Simulation summary

According to PET-OMat-S+D3(BJ) (machine-learned potential), the Ru_Ge defect (6-fold site) in Ge₃N₄ (space group I4₁/amd) (1/12 substitution) has a substitution energy of 2.08 eV. According to DFT-HSE06, Te substituting for Cl (next to 6 Cs) in Cs3Ag2Cl3Br2 (space group Fmmm) (1 in 9) has a substitution energy of 3.23 eV. At the PET-OMat-S (machine-learned potential) level, Cd substituting for Ga (site 1 of 3) in Mg2PdGa8 (space group Cmmm) (1 in 24) (remark: doubtful: it relaxed to a cell whose proportions differ from the given one's by over 8%) shows a substitution energy of 0.20 eV. According to DFT-HSE06, Hf substituting for Nb in NbTe4 (space group C2/c) (1 in 6) (remark: doubtful: it includes the strain energy of another functional's geometry) has a substitution energy of -1.23 eV. At the r²SCAN+rVV10 level, Mn substituting for Cr in CrPt6In (space group P4/mmm) (1 in 4) (remark: doubtful: it includes the strain energy of another functional's geometry) shows a substitution energy of -0.84 eV. According to rVV10, Se substituting for Sn (6-fold site) in Sn3O4 (space group P21/c) (1 in 12) has a substitution energy of 4.23 eV. According to DFT-HSE06, Ga substituting for Nb (site 1 of 3) in Nb5Si3 (space group Fmmm) (1 in 20) has a substitution energy of 2.36 eV. At the DFT-HSE06 level, F substituting for O in Cu6ZnO8 (space group I4/mmm) (1 in 16) shows a substitution energy of -1.24 eV. According to DFT-PBEsol, the Hg_Al defect (4-fold site) in Al₄NiSc (space group P2₁/m) (1/16 substitution) has a substitution energy of 0.88 eV. At the SevenNet-l3i5 (machine-learned potential) level, the Zr_Pb defect (6-fold site) in red lead (O₄Pb₃) (1/12 substitution) shows a substitution energy of -6.91 eV. According to DFT-r2SCAN, the Au_Pd defect in InPd₂RhSc₄ (space group R3̄m) (1/8 substitution) has a substitution energy of 0.11 eV. At the PET-OMAD-S+D3(BJ) (machine-learned potential) level, Ge substituting for Al (next to 1 As and 3 Sb) in InAl3AsSb3 (space group Amm2) (1 in 12) shows a substitution energy of 0.65 eV. At the DFT-HSE06 level, the Al_Zn defect (next to 4 Te) in SSe₂Te₂Zn₅ (space group I4̄m2) (1/15 substitution) (remark: doubtful: it includes the strain energy of another functional's geometry) shows a substitution energy of 1.71 eV. At the DFT-r2SCAN level, the Eu_Y defect in BaF₅Y (space group C2/c) (1/4 substitution) shows a substitution energy of 1.97 eV. At the BLYP level, the Ag_Ni defect in Al₄CoIr₂Ni (space group P4/mmm) (1/4 substitution) (remark: doubtful: it includes the strain energy of another functional's geometry) shows a substitution energy of 1.52 eV. According to DFT-r2SCAN, the Ga_Si defect in ThCr2Si2-type GdIr₂Si₂ (1/10 substitution) (remark: not the ground state) has a substitution energy of 0.68 eV. According to PET-OMat-S (machine-learned potential), the Ge_Co defect in α′-CoFe (1/16 substitution) has a substitution energy of 0.33 eV. According to r²SCAN+rVV10, the Al_Ge defect (next to 1 S) in Ge₂STe (space group Pmc2₁) (1/16 substitution) has a substitution energy of -0.28 eV. At the DFT-HSE06 level, the Sn_Te defect in chalcopyrite AlCuTe₂ (1/16 substitution) (remark: doubtful: it includes the strain energy of another functional's geometry) shows a substitution energy of 2.69 eV. According to r²SCAN+rVV10, the Zn_Ga defect in Al₂GaPt₄Y (space group R3̄m) (1/4 substitution) (remark: doubtful: it includes the strain energy of another functional's geometry) has a substitution energy of 0.09 eV. According to DFT-PBEsol, the Cs_K defect in AuBr₆K (space group P1̄) (1/4 substitution) has a substitution energy of -0.23 eV. At the MACE-MPA-0 (machine-learned potential) level, the Bi_Mg defect (site 2 of 3) in Cd₃Mg₃SSe₅ (space group Cm) (1/9 substitution) shows a substitution energy of 2.75 eV. According to DFT-r2SCAN, the Co_Ir defect in IrMnTi₄ (space group P4/mmm) (1/4 substitution) has a substitution energy of 1.37 eV. According to DFT-r2SCAN, a vanadium atom occupying a cadmium lattice site in CdHg₂SeTe₂ (space group I4̄m2) (1/5 substitution) (remark: doubtful) has a substitution energy of 0.64 eV. According to SOGGA, the Lu_Y defect in Al₁₁RuY (space group C2/m) (1/4 substitution) (remark: doubtful: it includes the strain energy of another functional's geometry) has a substitution energy of 0.41 eV. At the SevenNet-0 (machine-learned potential) level, the S_O defect (6-fold site) in Ca₆O₈Pt (space group Fm3̄m) (1/32 substitution) shows a substitution energy of 3.86 eV. At the MACE-MPA-0 (machine-learned potential) level, the Bi_Mg defect in H₅MgRb₃ (space group I4/mcm) (1/4 substitution) shows a substitution energy of 2.60 eV. According to DFT-PBEsol, Ag substituting for Pt in FrPtF6 (space group R-3m) (1 in 4) has a substitution energy of 3.00 eV. According to DFT-HSE06, the Hf_Zr defect in C15 Co₂Zr (1/8 substitution) (remark: doubtful: it includes the strain energy of another functional's geometry) has a substitution energy of -0.12 eV. According to PET-OMat-S (machine-learned potential), Ga substituting for Ti in ZrTiTe4 (space group P2/m) (1 in 4) (remark: doubtful: it includes the strain energy of another functional's geometry) has a substitution energy of 2.05 eV. At the DFT-HSE06 level, the Na_Zr defect in Sc₃Zr (space group P6̄m2) (1/9 substitution) (remark: doubtful: it includes the strain energy of another functional's geometry) shows a substitution energy of 1.49 eV. At the DFT-PBEsol level, the Mo_Mn defect in beta-Al₉Mn₃Si (1/6 substitution) (remark: doubtful) shows a substitution energy of 0.48 eV.